DFT results

- In2ZnHf3 in P4/mmm: r²SCAN average QTAIM atomic volume of Hf 17.9 Å^3, average QTAIM atomic volume of Zn 18.8 Å^3, average QTAIM atomic volume of In 24.1 Å^3
- Cr4GaAgSe8 in F-43m: r²SCAN C11 105 GPa, C12 59.1 GPa, C44 36.6 GPa
- YPt2CuSi2 in P-3m1: r²SCAN CIE L* 79, colour parameter a* 4, yellowness (b*) 24, C*_ab 24
- Mn5Fe5C4 in P1: r²SCAN avg. Bader charge (Mn) 0.71 e, avg. Bader charge (Fe) 0.42 e, avg. Bader charge (C) -1.41 e
- InRh5Ca2Ge2 in P4/mbm: r²SCAN absorption cross section per particle volume (C_abs/V) for a small sphere immersed in water, 400 to 700 nm 21 μm²/μm³, absorption cross section per particle volume (C_abs/V) for a small sphere immersed in water, 700 to 1350 nm 5.6 μm²/μm³
- Al2CuNi5 in I4/mmm: r²SCAN absorption cross section per particle volume (C_abs/V) for a small sphere immersed in water, 400 to 700 nm 18 μm²/μm³, absorption cross section per particle volume (C_abs/V) for a small sphere immersed in water, 700 to 1350 nm 3.3 μm²/μm³
- AlAgS2 in Pna2_1: r²SCAN bulk modulus B_0 69 GPa
- Al2MgSi2 in P-3m1: r²SCAN Al quadrupolar coupling magnitude 2.11 MHz, Al NQR frequency ν_NQR (highest line) 0.632 MHz, electric field gradient V_zz at Si 1.09 ×10²¹ V/m², EFG asymmetry parameter η at the Si site 0.00
- AgCrTeF2 in P4/mmm: r²SCAN bulk modulus B_0 73 GPa
- Au13Pt2 in P-1: r²SCAN worst-axis ρ_0λ 15.3 ×10⁻¹⁶ Ω m²
- CuPCl in R-3m: HSE06 calculated E_g 0.78 eV
- SrNi6P2 in Cmmm: r²SCAN Sr 4d projected DOS at the Fermi level (states/eV per Sr atom) 0.21, Ni 3d projected DOS at the Fermi level (states/eV per Ni atom) 0.73, P 3p projected DOS at the Fermi level (states/eV per P atom) 0.37
- Sr3Cu2TaO9 in P-3m1: r²SCAN average QTAIM atomic volume of Sr 15.4 Å^3, average QTAIM atomic volume of Cu 7.1 Å^3, average QTAIM atomic volume of Ta 8.7 Å^3, average QTAIM atomic volume of O 12.0 Å^3
- Ge3MoF9 in Cc: r2SCAN+U formation energy per atom -2.34 eV atom⁻¹
- InBa2O3Cl in P4/nmm: r²SCAN shear elastic modulus 35.8 GPa, elastic modulus 92.1 GPa, Poisson's ratio ν 0.29, D_calc 5.80 g/cm3, bulk modulus under hydrostatic loading 69.9 GPa, universal elastic anisotropy (A_U) 0.51
- GaIrBa4 in C2/c: r²SCAN worst-axis ρ_0λ 126 ×10⁻¹⁶ Ω m², degree of spin polarization of the current -74 %